Calculated properties

Ba$_{4}$PdPt (space group C2/c) | r2SCAN+rVV10 | Drude plasma frequency: 2.19 eV | rms band velocity at the Fermi level: 4.00 ×10⁵ m/s | bulk resistivity × electron mean free path: 43.0 ×10⁻¹⁶ Ω m² | plasma frequency along the direction where it is lowest: 1.81 eV | highest plasma frequency ω$_{p}$ in any direction: 2.39 eV | resistivity × MFP along the best axis: 36.9 ×10⁻¹⁶ Ω m²
Zr$_{2}$CrPd (space group P4/mmm) | r²SCAN | (ρλ)_max (worst transport axis): 11.2 ×10⁻¹⁶ Ω m² | degree of transport spin polarisation: 11 %